Formula  Space group  System  Functional  Remark  Result
NaHO  Cmc21, #36  -  evGW0@r²SCAN  -  calculated E_g (direct) 7.394 eV
Pt5InP  P4/mmm, #123  -  OFR2  -  average volume per atom 15.6 Å³ per atom
Cu3VS3Se  R3m, #160  -0.75% uniaxial strain along [11-20]  r2SCAN  -  lowest zone-centre optic mode frequency (negative when imaginary) 87.33 cm^-1; orientationally averaged electronic relative permittivity ε_r,∞ 7.096; long-wavelength refractive index n_∞ averaged over polarisation directions 2.664
BeMgCd2Te4  P-42m, #111  +1.6% biaxial strain in the (001) plane, other dimensions held  PBEsol  -  lowest zone-centre optic mode frequency (negative when imaginary) 39.02 cm^-1; orientationally averaged electronic relative permittivity ε_r,∞ 7.719; long-wavelength refractive index n_∞ averaged over polarisation directions 2.778
Al2CO  P-4m2  -  PBEsol  -  calculated bandgap energy 0.92 eV
Lu2PtPd  Fm-3m, #225  -  LDA  -  electronic density of states near the Fermi level (within about 0.2 eV) 0.505 states/eV per atom
H2InIBr4  P1, #1  -  HSE06+D3(BJ)  doubtful  orientationally averaged effective hole mass (harmonic average) 1.556 m0
Mg2Cd2Hg2TeS5  C2, #5  -  HISS  without LO-TO splitting  ω_max(Γ) 346 cm^-1